Within DFT-r2SCAN, MgAl2SnN4 (I-42m) is found to have a volume per atom of 12.0 Å^3/atom.